Simulation summary

| compound | symmetry | functional | remark | zone-center LO phonon frequency [1/cm] |
|---|---|---|---|---|
| zero-dimensional perovskite Cs4PbBr6 | R-3c | revPBE | the highest of several in any direction | 112 |